Simulation summary

With LAK on r2SCAN geometries, we obtain for an O atom (bonded to 2 In, 1 Ga and 1 Zn; 3.23 Å from the defect) at an O vacancy holding two H (charge 0; as two H on metals; the missing O was bonded to 1 Ga and 2 Zn; nearest metals Zn at 1.5 Å, Zn at 2.7 Å, Zn at 2.8 Å, Zn at 3.5 Å and Ga at 3.5 Å) in non-crystalline InGaZnO4 (remark: such values missed their lab check; a learned potential made the glass; the structure isn't a minimum in HSE06; includes a lasting rearrangement of the glass) a C_Q(¹⁷O) of -1.55 MHz.